With TASK, we obtain for an O vacancy with added N near the interface of amorphous Al2O3 on ZnO(11-20) (0.5 Å into the amorphous Al2O3 from interface 1) (remark: one site in one model; the same calculation in HSE06 missed its lab check) a trap energy ET − EV for the 0/-1 transition, with respect to the ZnO valence band of 1.18 eV.